| Compound | Case | Method | Remark | Reactive adsorption energy from the gas (negative if exothermic) [eV] |
|---|---|---|---|---|
| BCl₃ on a GaAs(110) slab terminated by one OH per top Ga atom and one H per top As atom | coverage 0.74 per nm², reacted: split into BOHCl2 (with OH from the surface, unbound) and Cl (on Ga), 1 B-Cl bond opened | r2SCAN+rVV10 | not checked against measurements; the surface is metastable, as it has a lower form; other products may be lower | -2.28 |
| Zr(NMe2)4 adsorbed on β-Si3N4(0001) with 6.0 OH and 6.0 NH per nm² | coverage 0.67 per nm², reacted: ZrC8H25N4 (with H from the surface, on O) | r2SCAN+rVV10 | not checked against measurements; the surface is metastable, as it has a lower form; other products may be lower | -2.15 |
| ZnEt2 adsorbed on GaN(0001), with three F for every four top Ga atoms | coverage 0.95 per nm², reacted: split into ZnC2H5 (on F) and C2H5 (on Ga), 1 Zn-C bond opened | ωB97M-V//r2SCAN+rVV10 | not checked against measurements; the slab has an unscreened polarization field; other products may be lower | -3.34 |
| AlEt3 adsorbed on fluorinated bixbyite In2O3(111), with 3.4 bridging F per nm² | coverage 0.56 per nm², reacted: its Al on 1 F and 1 O, rearranged, and in the adsorbate 1 Al-C bond opened and 1 C-C bond formed, and in the surface 1 In-F bond opened | RPBE-D3//r2SCAN+rVV10 | not checked against measurements; electrons probably enter the slab's conduction band, so it's sensitive to the cell and method; counts from the monomer, though the vapour can be largely dimers; other products may be lower | -3.51 |
| adsorbed HBr on a hydroxylated α-Al₂O₃(0001) slab with 5.1 terminal OH and 5.1 bridging OH per square nanometre | coverage 0.73 per nm², reacted: split into Br (on Al) and H (on O), 1 Br-H bond opened | rev-vdW-DF2//r2SCAN+rVV10 | not checked against measurements; other products may be lower | -1.07 |